Simulation summary

Zn2PAt [I-42d] by r²SCAN => E_f -0.48 eV per atom